Calculated properties

compound; space group; method; avg. Im ε_inter for λ from 800 to 2500 nm
TiRhSi2; Pnma; r²SCAN; 22
ZnAu6Ge2; C2/m, No. 12; r²SCAN; 50